{"compound": "wurtzite InN", "system": "(11-20) facet, thickness t = 7.2 Å", "method": "GGA-PBE", "valence band maximum below the vacuum level [eV]": 5.35}
{"compound": "GaAl2NP2", "space_group": "I-4m2", "system": "(100) facet, thickness t = 5.5 Å", "method": "GGA-PBE", "valence band maximum below the vacuum level [eV]": 4.86}
{"compound": "ordered HgS0.5Se0.5", "space_group": "P3m1", "system": "(11-20) facet, thickness t = 6.4 Å", "method": "PBE+D3(BJ)", "valence band maximum below the vacuum level [eV]": 5.61}
{"compound": "1T-PtSe2", "system": "isolated sheet, 2 layers thick", "method": "r2SCAN+rVV10", "valence band maximum below the vacuum level [eV]": 5.06}
{"compound": "HfO2", "system": "film with its surfaces parallel to the (001) planes, thickness ≈ 10 Å, S substituted for the outermost O", "method": "GGA-PBEsol", "valence band maximum below the vacuum level [eV]": 6.88}
{"compound": "baddeleyite-type TaNO", "system": "(001) facet, thickness t = 5.2 Å", "method": "GGA-PBE", "valence band maximum below the vacuum level [eV]": 6.41}
{"compound": "LiGe2N3", "space_group": "Cmc21", "system": "(110) facet, thickness t = 4.8 Å", "method": "GGA-PBEsol", "valence band maximum below the vacuum level [eV]": 5.45}
{"compound": "ThGeO4", "space_group": "I41/a", "system": "(001) facet, thickness t = 8.6 Å", "method": "LDA", "valence band maximum below the vacuum level [eV]": 7.06}
{"compound": "SiGe", "space_group": "Pmma", "system": "(001) surface, 11.2 Å film, hydrogen-capped", "method": "GGA-PBEsol", "valence band maximum below the vacuum level [eV]": 4.79}
{"compound": "BeSiP2", "system": "(11-20) film, about 11 Å thick (on the ordered crystal's own axes), with As for the outermost P", "method": "GGA-PBEsol", "valence band maximum below the vacuum level [eV]": 5.19}
{"compound": "cubic ScN", "system": "(001) facet, thickness t = 6.8 Å", "method": "GGA-PBEsol", "valence band maximum below the vacuum level [eV]": 3.27}
{"compound": "cubic BaCl2", "space_group": "Fm-3m", "system": "(111) facet, thickness t = 12.8 Å", "method": "GGA-PBEsol", "valence band maximum below the vacuum level [eV]": 7.13}
{"compound": "Mo4SeS3Te4", "system": "sheet", "method": "PBE+SOC", "remark": "doubtful", "valence band maximum below the vacuum level [eV]": 4.49}
{"compound": "MgC2", "space_group": "I4/mmm", "system": "(001) facet, thickness t = 16.9 Å", "method": "SCAN", "valence band maximum below the vacuum level [eV]": 7.03}
{"compound": "In2GaAsSb2", "space_group": "Imm2", "system": "(010) surface, 6.7 Å film", "method": "HSE", "valence band maximum below the vacuum level [eV]": 4.96}
{"compound": "BiSb5Te9", "space_group": "Cm", "system": "isolated sheet, thickness 1 layer", "method": "PBE+D3(BJ)", "valence band maximum below the vacuum level [eV]": 4.96}